Calculated properties

We ran hybrid DFT (HSE06) on electron transport in double perovskite Ba2HoSbO6 and found that its maximum S²σ/τ at 300 K for abs(S) ≥ 100 μV/K is 2.5 ×10¹⁰ W/(m K² s), its maximum S²σ/τ at 600 K for abs(S) ≥ 100 μV/K is 7.1 ×10¹⁰ W/(m K² s) and its maximum S²σ/τ at 900 K for abs(S) ≥ 100 μV/K is 35 ×10¹⁰ W/(m K² s). When ordered Sc0.125Al0.875N (No. 8) is calculated with DFT (r2SCAN), the mean linear CTE at 300 K is 3.2 10⁻⁶/K, the linear thermal expansivity α averaged over the range 300–1000 K is 5.0 10⁻⁶/K, the fully quasi-harmonic thermal expansion coefficient at 300 K is 3.2 10⁻⁶/K, the average Gruneisen parameter at 300 K is 0.78, the (∂P/∂T)_V at 300 K is 1.8 MPa/K and the zero-point volume expansion is 0.79 % of volume. We ran r²SCAN+rVV10 on Ba4SnSb4 (No. 137) (temp. 300 K) and found that its phonon frequency below which 50% of the heat is carried is 26 cm^-1 and its phonon frequency below which 90% of the heat is carried is 68 cm^-1. We ran DFT (r2SCAN) on tetragonal spinel Cu2GeO4 and found that its pressure dependence ∂ν_i/∂P of the highest-frequency vibration is 0.9 cm-1/GPa, its −∂ln ν/∂ln V for the topmost phonon mode is 0.08, its minimum Grüneisen coefficient of vibrational modes with wavenumbers of at least 50 cm-1 is -0.7 and its bulk modulus is 70 GPa. We ran r²SCAN+U on beta1-K2UF6 and found that its rms vibrational amplitude of potassium along a single axis at T = 0 K is 0.059 Å, its rms vibrational amplitude of uranium along a single axis at T = 0 K is 0.029 Å and its rms vibrational amplitude of fluorine along a single axis at T = 0 K is 0.064 Å. We ran DFT (r2SCAN) on chalcopyrite CuAlS2 and found that its elastic tensor component C11 is 119 GPa, its elastic tensor component C12 is 70.3 GPa, its elastic tensor component C13 is 74.1 GPa, its elastic tensor component C33 is 124 GPa, its elastic tensor component C44 is 52.8 GPa and its elastic tensor component C66 is 52.1 GPa. We ran r²SCAN+U on Mn5O8 (No. 12) and found that its pressure dependence ∂ν_i/∂P of the highest-frequency vibration is 3.9 cm-1/GPa, its −∂ln ν/∂ln V for the topmost phonon mode is 0.86, its minimum Grüneisen coefficient of vibrational modes with wavenumbers of at least 50 cm-1 is 0.58 and its bulk modulus is 155 GPa. We ran r²SCAN+rVV10 on HgVO3 (No. 2) and found that its specific heat capacity at constant volume c_V (T = 298 K) is 0.318 J/g·K. When BaB2C2 (No. 140) is calculated with DFT (r2SCAN), the mean vibrational wavenumber of the Ba sublattice is 100 cm^-1, the mean vibrational wavenumber of the B sublattice is 718 cm^-1 and the mean vibrational wavenumber of the C sublattice is 652 cm^-1. We ran r²SCAN + SOC on K2CdPb (No. 63) (remark: The undoped crystal's own electrons and holes change the coefficient by 10 μV/K or more up to 10¹⁸ per cm³ at 300 K, up to 10²⁰ at 600 K and up to 10²⁰ at 900 K, and the second set's often at heavier doping and lower temperature too. Those values, of which some even have their sign reversed, hang on the gap, and on giving electrons and holes the same relaxation time. r2SCAN usually makes a gap too narrow. HSE06 gives these bands a gap of 0.36 eV) and found that its Seebeck coefficient S of the undoped material at 300 K is -53 uV/K, its Seebeck coefficient S of the undoped material at 600 K is -87 uV/K and its Seebeck coefficient S of the undoped material at 900 K is -96 uV/K. We ran DFT (r2SCAN) on BaNb8O14 (Pbam) (at 300 K) and found that its lattice contribution to the thermal conductivity parallel to a is 5.4 W m-1 K-1, its b-axis lattice thermal conductivity is 6.3 W m-1 K-1 and its LTC along the c-axis is 7.9 W m-1 K-1. We ran DFT (r2SCAN) on CuWO4 (No. 2) and found that its E above hull is 46 meV per atom, its E_coh is 5.62 eV atom⁻¹, its density is 7.09 g/cm^3 and its ΔE_f with SOC is -1.744 eV atom⁻¹. Experiment gives it a density of 7.5 g/cm³ (298 K) and a formation enthalpy of -1.9088 eV/atom (298 K). We ran HSE06 + SOC on electron transport in Y4N2Te2Se (No. 12) and found that its (PF/τ)_max (300 K) is 13 ×10¹⁰ W/(m K² s), its (PF/τ)_max (600 K) is 26 ×10¹⁰ W/(m K² s) and its (PF/τ)_max (900 K) is 33 ×10¹⁰ W/(m K² s). When Sr4AlMoO8 (No. 65) is calculated with r²SCAN+U, the nearest-neighbour bond length d(Al–O) is 1.90 Å, the nearest-neighbour bond length d(Mo–O) is 1.94 Å and the nearest-neighbour bond length d(Sr–O) is 2.46 Å. We ran r²SCAN+rVV10 on BaLa2MnSe5 (No. 140) and found that its rms displacement of Ba along c at 298 K is 0.131 Å, its √⟨u_⊥c²⟩ of Ba at 298 K is 0.117 Å, its rms displacement of La along c at 298 K is 0.102 Å, its √⟨u_⊥c²⟩ of La at 298 K is 0.092 Å, its rms displacement of Mn along c at 298 K is 0.086 Å and its √⟨u_⊥c²⟩ of Mn at 298 K is 0.111 Å. When VB2O4 (No. 15) is calculated with r²SCAN+U, the square root of the a-axis mean-square displacement of O at 298 K is 0.062 Å, the b-axis RMS displacement of O at 298 K is 0.059 Å and the rms displacement of O along c at 298 K is 0.057 Å.